[r²SCAN+D3(BJ)] Sn6Se11S (Cm): energy of mixing ΔE_mix (reference states: SnS2 and SnSe2, both in space group R-3m) = 2.800 meV/atom